Simulation summary

cadmium(II) telluride (CdTe), H–Ag complex (H_i–Ag_Cd), trigonal C_3v center, charge q = 0 by PBEsol at r²SCAN's lattice -> bond length H-Te (at the defect, 64-site cell, one k-point) 1.739 Å